## Hf3Nb3Pd4Al6 (Amm2)
mBEEF results
remark: doubtful: it includes the strain energy of another functional's geometry
energy relative to the composition-weighted average of Hf<sub>3</sub>Pd<sub>2</sub>Al<sub>3</sub> and Nb<sub>3</sub>Pd<sub>2</sub>Al<sub>3</sub> in their P-62m forms: 10.06 meV atom⁻¹